We ran HSE06 hybrid DFT on PtRh4 (#87) and found that its lowest ω_opt(Γ) (< 0 if imaginary) is 160.0 cm-1.

We ran PBEsol+DMFT on Hf3Fe2Ni (#139) (I4/mmm chemical order, 56% hetero-pairs) and found that its long-time d-shell moment in the paramagnet (maximum over sites) is 0.262 μ_B, its largest instantaneous d-electron local moment is 1.696 μ_B and its quasiparticle mass enhancement factor m*/m_b is 1.300.

We ran HSE06+D3 on C11H17NS3 (#1) and found that its calculated E_g^dir is 4.314 eV.

When KBrF6 (#166) is calculated with GGA-PBEsol, the G_Hill is 6.82 GPa, the polycrystalline Young's modulus (Hill) is 18.08 GPa, the second-order elastic constant C11 is 26.46 GPa, the second-order elastic constant C12 is 15.78 GPa and the second-order elastic constant C13 is 8.87 GPa.

When PuB12 (#225) (+3% [001] uniaxial strain, lateral dimensions fixed) is calculated with DFT-LDA, the density of states N(E) averaged over approximately E_F ± 0.4 eV is 0.306 states/eV per atom, the spin polarization around the Fermi energy is 35.81 % and the maximum local spin moment is 4.229 μ_B.

We ran r2SCAN meta-GGA on Ti2CoSi2 (#127) and found that its heat of formation is -0.7 eV/atom.

When PtSSe (#186) is calculated with r2SCAN+rVV10, the heat of formation is -0.5 eV/atom.

When B1 BaO is calculated with sX-LDA, the average electron effective mass is 0.48 m_0. In the lab, BaO (phase not stated) shows an electron mass of 0.59 m_e (600 K, Hall mobility).

We ran r2SCAN meta-GGA on Ca3TaO6 (#12) (biaxially strained by +1.5% in the (100) plane) and found that its unit cell dimension a is 9.886 Å, its cell parameter along the b axis is 5.911 Å, its lattice constant c is 5.795 Å, its mass per unit volume is 4.746 g/cm3, its nearest-neighbor distance averaged over all atoms is 2.094 Å and its smallest first-neighbour distance of calcium is 2.318 Å.

When Cu7Pb (#139) is calculated with MACE-MPA-0 (machine-learned potential), the heat of formation is 0.1 eV/atom.

When Ba2WO5 (#62) is calculated with HSE06 hybrid DFT, the mean atomic volume is 15 A^3/atom.

When Sn3PtS7Te (#160) is calculated with GGA-PBEsol, the heat of formation is -0.4 eV/atom.

When FeCu3 (I4/mmm) is calculated with SevenNet-l3i5 (machine-learned potential), the lowest ω_opt(Γ) (< 0 if imaginary) is 155.2 cm-1.

When CrPd8 (#139) (FM ordering) is calculated with r2SCAN meta-GGA, the calculated band gap is 0.0 eV.

When LaInTeSe (Pm) is calculated with PET-MAD-S 1.6 (machine-learned potential), the G_Hill is 24.99 GPa, the polycrystalline Young's modulus (Hill) is 63.92 GPa, the ν_H is 0.279, the speed of sound (longitudinal, polycrystalline) is 3.553 km/s, the speed of sound (shear waves, polycrystal) is 1.968 km/s and the θ_D^el is 211.0 K.

We ran r2SCAN meta-GGA on CaPb2O5 (#15) and found that its calculated band gap is 0.8 eV.